First-principles data

Calculations on Cd substituting for Hg (2-fold site) in Hg2OCl [P-1] (1 in 16) with DFT (LDA) (remark: doubtful: it includes the strain energy of another functional's geometry) yield a substitution energy of -0.87 eV.
Calculations on an Ag(Rh) center in Sc3Rh2In3 [P-62m, hexagonal] (substitution level 1/6) with r2SCAN+SOC (remark: doubtful) yield a substitution energy of 1.04 eV.
Calculations on a Bi(In) center (site 2 of 2) in Sc9In3N2 [P-3m1, trigonal] (substitution level 1/6) with DFT-r2SCAN yield a substitution energy of 0.32 eV.
Calculations on a Sn(Ti) center in D022 titanium trialuminide (substitution level 1/9) with MACE-MPA-0 (machine-learned potential) yield a substitution energy of 3.17 eV.
Calculations on a P(S) center (site 2 of 3) in La3CuGeS7 [P6_3, hexagonal] (substitution level 1/14) with SevenNet-0 (machine-learned potential) yield a substitution energy of 2.08 eV.
With DFT-HSE06, we obtain for a Pd(Cu) center in Cu3Sn [P6_3/mmc, hexagonal] (substitution level 1/18) (remark: doubtful) a substitution energy of -0.96 eV.
With r2SCAN+D3(BJ), we obtain for a Tl(Cd) center (site 5 of 5) in Cd5Zn5S8Te2 [P1, triclinic] (substitution level 1/10) (remark: doubtful: it includes the strain energy of another functional's geometry) a substitution energy of 1.76 eV.
With SevenNet-0 (machine-learned potential), we obtain for a N(C) center in tetragonal yttrium dicarbide (substitution level 1/16) a substitution energy of -1.17 eV.
With DFT-PBEsol, we obtain for a Nb(Ta) center (next to 5 Ta and 3 W) in Ta4W3 [R-3m, rhombohedral] (substitution level 1/16) a substitution energy of -0.02 eV.
With DFT-PBEsol, we obtain for In substituting for Ge (3-fold site) in Ca3Pt2Rh2Ge4 [C2/m] (1 in 12) a substitution energy of 0.74 eV.
Calculations on an As(Hg) center (site 1 of 2) in Cd4Hg2SSe5 [R3, rhombohedral] (substitution level 1/4) with r2SCAN+D3(BJ)-ATM (remark: doubtful) yield a substitution energy of 2.24 eV.
With DFT-r2SCAN, we obtain for an Al(Sn) center in Mg3CdSn2O8 [C2/m, monoclinic] (substitution level 1/4) a substitution energy of -1.73 eV.
Calculations on a Cd(Si) center (site 3 of 3) in 6H-silicon carbide [P6_3mc, hexagonal] (substitution level 1/24) with DFT (LDA) (remark: doubtful: it includes the strain energy of another functional's geometry) yield a substitution energy of 5.80 eV.
Calculations on Ca substituting for K in KLaO2 [P63/mmc] (1 in 8) with MACE-MPA-0+D3(BJ) (machine-learned potential) yield a substitution energy of -1.13 eV.
Calculations on a Na(Cr) center in C15 NbCr2 [Fd-3m, cubic] (substitution level 1/16) with DFT-HSE06 (remark: doubtful: it includes the strain energy of another functional's geometry) yield a substitution energy of 3.71 eV.
With r2SCAN+D3(BJ), we obtain for a S(N) center (site 4 of 4) in Ti5VN3 [Cmmm, orthorhombic] (substitution level 1/12) a substitution energy of 2.54 eV.